Calculated properties

Within HSE06 hybrid DFT, MgCdZn2Te3S (Cm) is found to have a calculated energy band gap of 1.68 eV.
Within HSE12, Pb$_{3}$CdSSe$_{3}$ (Imm2, no. 44) (+1% biaxial strain in the (001) plane, other dimensions held) is found to have a calculated energy band gap of 1.60 eV.
Within HSE06 hybrid DFT, CoNi$_{2}$Ga (P4/mmm, no. 123) (-3% uniaxial strain along [001]) is found to have a calculated energy band gap of 0.00 eV.
Pb$_{3}$Zn$_{2}$Se$_{5}$ (R3m, no. 160) (+2% biaxial strain in the (0001) plane, other dimensions held) was studied in DD-RSH-CAM, where its calculated energy band gap equals 1.40 eV.